DFT results

Task: estimate the r2SCAN result for an O atom (bonded to 2 In and 1 Ga at 1.85 to 2.32 Å) in a-In-Ga-O (cation ratio In:Ga = 2:1) (sample 4, generated by quenching, no defect introduced) (remark: such values missed their lab check; a learned potential made the glass).
Answer: C_Q(¹⁷O) 4.71 MHz and asymmetry parameter η of the electric field gradient tensor 0.62

Q: What does rev-vdW-DF2 give for chd adsorbed on Ir(111) precovered with 6.8 Cl per nm² (1.03 nm² cell, chd: 1,3-cyclohexadiene) (remark: this method missed its lab check on clean surfaces)?
A: The adsorption energy ΔE_ads (exothermic negative) is -1.35 eV and the weakening of adsorption relative to the clean surface (positive if weaker) is 1.17 eV.

Q: What does transition-state theory on r2SCAN+rVV10 give for the reaction SiH3Cl(g) → SiH2Cl* + H* (dissociative adsorption) at neighbouring atoms of two dimers in one row (bare Ge and bare Ge) on clean Si(001) 2×1 (periodic surface cell, 2.36 nm²) (remark: this method missed its lab check on barriers; a state with two lone dangling bonds may have a lower, spin-polarized form)?
A: The common logarithm of the rate constant in s⁻¹ for the adsorbed reactant to cross the barrier at 800 °C is 9.0 and the common logarithm of the rate constant in s⁻¹ for the adsorbed reactant to cross the barrier at 1000 °C is 9.4.

Q: What does LDA give for rs-ZnO with 2.08% Ge and 2.08% charge-compensating vacancies on the cation sites (zero external stress, random alloy modelled by one Zn46GeO48 SQS) (remark: not checked against measurements)?
A: The a-axis lattice parameter is 4.210 Å.

Task: estimate the TASK result for substitutional carbon (C_O) with additional hydrogen near the a-SiO2/a-InGaZnO4 heterointerface (1.2 angstroms inside the SiO2 (amorphous) from interface 1) (remark: one site in one model; one charge is only metastable; the passivant doesn't stay bonded at the defect; includes a wider rearrangement of the stack; an unsure charge correction; the same calculation in HSE06 missed its lab check).
Answer: +7/+5 trap level above the valence band edge of amorphous InGaZnO4 -0.24 eV

Q: What does r2SCAN+rVV10 give for the band of the bend of SiH bonded to three Si (mixed with the wag of NH2 bonded to Si; 2 modes per cell) at the reacting site after the step N-H* + SiMe3(NMe2) → N-SiMe3* + HNMe2 on (2×1)-reconstructed Si(100) surface with each dimer capped by one NH2 and one H and all NH2 on the same side of the row (supercell cross-section 1.2 nm²) (remark: the product may have lower forms)?
A: The band composition (share of the assigned motion) is 78 %.

Task: estimate the HSE06 result for the Si–C complex (Si_B–C_N) in hexagonal BN (at the measured lattice, charge +1, spin 1/2, about Cs symmetry, nucleus: N with 3 B at 1.43 to 1.46 Å, 2.47 Å from the atom with the most spin, mean of 2 alike).
Answer: p-orbital spin population in the atom's PAW sphere 0.024 electrons

Task: estimate the r2SCAN result for the F-43m phase of BP with Te-for-P substitution at 3.12% of the P positions (doping level 1.3×10²¹ cm⁻³) (neutral dopants in a periodic supercell, undoped r2SCAN lattice parameters, without SOC) (remark: not checked against measurements).
Answer: ΔE_V on doping (host-core aligned) -0.048 eV, retained spectral weight at the valence band maximum (VBM) 99 %, projection of the VBM state onto Te 2.3 %, doping-induced conduction band edge shift (aligned at the host cores) -0.098 eV, spectral weight retained by the conduction band edge 99 % and Te-projected weight of the conduction-band edge 5.4 %

Task: estimate the ωB97M-V//ωB97X-D3(BJ) result for gaseous S(NHMe)(NEtMe) (name: (ethylmethylamido)(methylamido)sulfur) (remark: not checked against measurements).
Answer: vertical IE 8.37 eV and adiabatic ionization energy 7.23 eV

Q: What does rev-vdW-DF2 give for an ordered monolayer of the alkyne C20H38 (R-C≡CH → RCC* + ½ H2, R = octadecyl) on pristine (110) facet of Ta (grafting density 3.72 molecules/nm², 2 per simulation cell) (remark: this kind of calculation missed its lab check; such tilts were far too large)?
A: The average inclination of the tails to the substrate normal is 47.5 deg.

Task: estimate the transition-state theory with Eckart tunneling on r2SCAN-D4//ωB97X-D3(BJ) result for the gas-phase addition RuOF4 + SiH2Cl2 → Ru(SiH2ClO)ClF4 (remark: not checked against measurements; spin-contaminated; part of the path wasn't followed, so the barrier may be higher; needs a change of spin, so may be far slower; may be far slower at low pressure; a path in another spin may be far faster).
Answer: log10 of the high-pressure-limit rate constant (cm³ molecule⁻¹ s⁻¹) for the singlet pathway at 100 °C -28.7, log10 of the high-pressure-limit rate constant (cm³ molecule⁻¹ s⁻¹) for the singlet pathway at 200 °C -25.7, log10 of the high-pressure-limit rate constant (cm³ molecule⁻¹ s⁻¹) for the singlet pathway at 300 °C -23.7 and log10 of the high-pressure-limit rate constant (cm³ molecule⁻¹ s⁻¹) for the singlet pathway at 400 °C -22.3

Task: estimate the r2SCAN-D4/SMD//B3LYP-D4 with no outer waters result for the aqueous conversion of [Cd(CH2N5)(OH)(H2O)4] (distorted octahedral, singlet, ligand bound by 1 ring N) to [Cd(CH2N5)(OH)(H2O)2] (tetrahedral, singlet, ligand bound by 1 ring N) (balanced by liquid water; ligand, in any protonation state: 5-aminotetrazolate) (remark: not checked against measurements).
Answer: change in standard Gibbs free energy at 25 °C 8.8 kJ mol⁻¹

Task: estimate the rev-vdW-DF2 result for the decomposition of chemisorbed or physisorbed CH2OH to surface-bound CHOH and H on Al/Ru-terminated RuAl(110) (remark: this method missed its lab check).
Answer: E_a from the adsorbed reactant 0.07 eV

Q: What does rev-vdW-DF2 give for the reaction Ni(CH2CHCH2)(Cp)* → Ni(CH2CHCH2)* + (Cp)* on Ni/Si-terminated NiSi(111) precovered with 2.6 N(CH3)2 per nm² (cell cross-section 1.16 nm^2) (remark: this method missed its lab check on clean surfaces' barriers; the layer rearranges into a higher form than its reference, and a lower one may exist; the barrier may be too high, as the path starts above the reactants' lowest state)?
A: The E_a from the adsorbed reactant is 0.78 eV.

Task: estimate the HSE06 on r2SCAN geometries result for an In atom (neighbours O at 2.08, 2.09, 2.15, 2.23, 2.38 and 2.40 Å; nearest metal Ga at 2.96 Å; 6.86 Å from the defect) at an O vacancy holding one H (charge 0; as H on metal; the missing O was bonded to 3 Ga; nearest metals Ga at 2.1 Å, Ga at 2.3 Å, Ga at 2.5 Å, Ga at 3.2 Å and In at 3.4 Å) in a-In-Ga-O (cation ratio In:Ga = 1:5) (remark: not checked against measurements; a learned potential made the glass; this method's Ga and In couplings were 30 to 70% too small in two measured radicals; the isotropic part lacks core polarization; this form is never the stable one in HSE06).
Answer: ¹¹⁵In isotropic hyperfine coupling constant 43.4 MHz, ¹¹⁵In hyperfine coupling tensor principal component (smallest in magnitude) 42.8 MHz, second-strongest principal hyperfine coupling to the indium-115 nucleus 42.9 MHz and A_max(¹¹⁵In) (hyperfine principal value of largest magnitude) 44.6 MHz

Task: estimate the HSE06 result for substitutional carbon (C_O) with additional hydrogen near the a-Al2O3/a-In3GaZn2O8 heterointerface (2.3 angstroms inside the In3GaZn2O8 (amorphous) from interface 1) (remark: one site in one model; one charge is only metastable; the glass itself may hold the carrier; the passivant doesn't stay bonded at the defect; includes a wider rearrangement of the stack; an unsure charge correction; its depth differs with its charge; this method missed its lab check).
Answer: +7/+5 trap level above the valence band edge of amorphous In3GaZn2O8 2.37 eV

Q: What does r2SCAN on r2SCAN+rVV10 geometries give for an N atom (in C6H20AlN3; bonded to H, 2 C and Al; donating an H bond to O; N-C 1.48 Å, N-Al 1.99 Å) of reacted Al(NMe2)3 (turned into C6H20AlN3 (with H2 from the slab, on O)) on α-quartz SiO2(0001) with 9.7 geminal silanols per nm² (coverage 0.70 per nm²) (remark: other products may be lower)?
A: The Bader atomic charge q(N) in the electronic ground state is -1.36 e, the QTAIM charge of N in the presence of the core hole, including the hole's charge is -1.28 e and the core-hole-induced increase in the adsorbate's Bader electron count (overestimates CT) is 0.12.

Task: estimate the RPBE on r2SCAN geometries result for dissolved Os in WC (P-6m2) (chemical potentials bounded by the elemental phases or spontaneous vacancy formation, competing compounds not considered) (remark: not checked against measurements).
Answer: equilibrium E_a for interstitial diffusion from the ground-state site, W-rich 11.36 eV and equilibrium E_a for interstitial diffusion from the ground-state site, C-rich 11.76 eV

Task: estimate the HSE06 on r2SCAN geometries result for an O atom (neighbours In at 2.09 Å (which has 5 O), In at 2.16 Å (5 O), In at 2.23 Å (5 O), In at 2.25 Å (6 O); 2.48 Å from the defect) at an O vacancy holding one H (charge +1; as H on metal; the missing O was bonded to 3 In and 1 Zn; nearest metals Zn at 2.0 Å, In at 2.1 Å, In at 2.2 Å, In at 2.8 Å and In at 3.5 Å) in a-In-Zn-O (cation ratio In:Zn = 2:1) (remark: such values missed their lab check; a learned potential made the glass).
Answer: C_Q(¹⁷O) -2.08 MHz and asymmetry parameter η of the electric field gradient tensor 0.43

Q: What does r2SCAN+rVV10 give for a freestanding HfO2 membrane with (101) faces and 6 cation layers, derived from the tetragonal P42/nmc polymorph (orientation given for a 3.6 × 3.6 × 5.2 Å bulk cell, uncapped, gadolinium doping in the outermost cation plane, 2 Gd in place of Hf with 1 oxygen vacancy per 45 Å² cell) (remark: not checked against measurements; the doped film is only metastable)?
A: The layer-resolved mean bond-vector change on doping, cation layer 1 from the dopant side is 0.41 Å, the layer-resolved mean bond-vector change on doping, cation layer 2 from the dopant side is 0.43 Å, the layer-resolved mean bond-vector change on doping, cation layer 3 from the dopant side is 0.11 Å, the layer-resolved mean bond-vector change on doping, cation layer 4 from the dopant side is 0.04 Å, the layer-resolved mean bond-vector change on doping, cation layer 5 from the dopant side is 0.01 Å and the layer-resolved mean bond-vector change on doping, cation layer 6 from the dopant side is 0.01 Å.

Q: What does r2SCAN give for Br trapped at a vacancy of Ta in TaC (Fm-3m) (Br coordinated by 5 Ta and 9 C, host C displaced from the lattice sites)?
A: The closest Br-Ta contact is 2.52 Å, the closest Br-C contact is 2.69 Å, the off-center displacement of Br from the vacancy at the nearest ideal C site is 0.27 Å and the d(Br–nearest vacant Ta site) is 2.0 Å.

Q: What does r2SCAN give for an O atom (neighbours Ga at 1.86 Å (which has 4 O), Ga at 1.87 Å (4 O), In at 2.20 Å (6 O)) in amorphous indium gallium zinc oxide with an atomic ratio of In:Ga:Zn = 2:3:1 (sample 6, generated by quenching, no defect introduced) (remark: not checked against measurements; a learned potential made the glass)?
A: The initial-state contribution to the O 1s binding energy shift from the average over O atoms in the defect-free film is 0.46 eV.

Q: What does harmonic transition-state theory on RPBE//rev-vdW-DF2 give for the reaction CO2* → CO* + O* on Hf/N-terminated HfN(100)?
A: The log10 k_f(200 °C) in s⁻¹ is 12.1, the log10 k_f(300 °C) in s⁻¹ is 12.4, the log10 k_f(400 °C) in s⁻¹ is 12.7, the log10 of the reverse rate constant in s⁻¹ at 300 °C, per site at unit coverages is 8.7 and the log10 of the fraction of gas-phase collisions with the surface that lead to reaction at 300 °C is 0.0.

Task: estimate the r2SCAN+rVV10 result for Ru(EtCp)2 adsorbed on bare β-Mo2N(001) (undissociated, 0.69 molecules/nm²) (remark: partly dissociated, with a bond stretched by over 18%; the surface is metastable, as it has a lower form).
Answer: shortest bond length between an Ru atom of the adsorbate and an Mo atom of the surface 2.35 Å